Simulation summary

- planar-constrained hexagonal h-Al0.67Sc0.33N with 16.7% of the cations replaced by Y, epitaxially strained to the (0001) plane of the wurtzite phase at +2% biaxial strain, single Al24Sc16Y8N48 SQS: DFT-LDA (remark: not checked against measurements) a-axis length 3.460 Å, cell length c 4.469 Å
- zb-Al0.67Sc0.33N:Ca,Hf with Ca on 4.17% and Hf on 4.17% of cation sites, 0 GPa, Al28Sc16Hf2Ca2N48 quasirandom supercell, single configuration: DFT-LDA (remark: not checked against measurements) a-axis length 4.550 Å
- cubic ruthenium monosilicide (RuSi) [Pm-3m], hydrostatic stress fixed at σh = 2 GPa, tensile: DFT (PBEsol) unit cell dimension a 2.918 Å [experimental value: RuSi (CsCl type, Pm-3m) at ambient pressure: a = 2.909 Å]
- Be-Si co-doped h-BN-like AlN (16.7% Be, 16.7% Si of cation sites), constrained to be planar, 0 GPa, Al32Be8Si8N48 quasirandom supercell, single configuration: DFT-LDA (remark: not checked against measurements) a-axis length 3.192 Å, cell length c 4.111 Å
- zinc-blende phase of ZnO in which lithium substitution for 4.17% of the cations is compensated by vacancies on 2.08% of the oxygen sublattice, 0 GPa, Zn46Li2O47 quasirandom supercell, single configuration: DFT (PBEsol) (remark: not checked against measurements) a-axis length 4.552 Å
- AlN (wurtzite, overall cation-site occupancy: Mg 25%, Zr 25%, dopants only in every other basal plane), σ = 0, Al24Mg12Zr12N48 supercell: r2SCAN+rVV10 (remark: not checked against measurements) a-axis length 3.302 Å, cell length c 5.161 Å
- planar-constrained hexagonal h-ZnO with 8.33% of the cations replaced by Cd, epitaxially strained to the (0001) plane of the wurtzite phase at -2% biaxial strain, single Zn44Cd4O48 SQS: r2SCAN+rVV10 (remark: not checked against measurements) a-axis length 3.191 Å, cell length c 5.371 Å
- zinc blende ZnO doped with 4.17% Co on the cation sites, 0 GPa, Zn46Co2O48 quasirandom supercell, single configuration: DFT (PBEsol) (remark: not checked against measurements) a-axis length 4.546 Å
- wurtzite-structure GaN containing 16.7 at.% beryllium and 16.7 at.% hafnium relative to total cations, 0 GPa, Ga32Be8Hf8N48 quasirandom supercell, single configuration: DFT (PBEsol) (remark: not checked against measurements) a-axis length 3.202 Å, cell length c 5.078 Å
- zb-GaN:Ca,Sn with Ca on 4.17% and Sn on 4.17% of cation sites, 0 GPa, Ga44Ca2Sn2N48 quasirandom supercell, single configuration: DFT-LDA (remark: not checked against measurements) a-axis length 4.504 Å
- rock salt-type ZnO:Na,In (25% Na, 25% In, relative to all cations), 0 GPa, Zn24Na12In12O48 quasirandom supercell, single configuration: r2SCAN+rVV10 (remark: not checked against measurements) a-axis length 4.428 Å
- polar orthorhombic (Pca21) Hf0.75Zr0.25O2 with Mg on 6.25% of the cation sites and compensating vacancies on 3.12% of the O sites, stress-free, one quasi-random Hf23Zr7Mg2O62 cell: DFT (PBEsol) (remark: not checked against measurements) a-axis length 5.209 Å, unit-cell parameter b 5.030 Å, cell length c 5.064 Å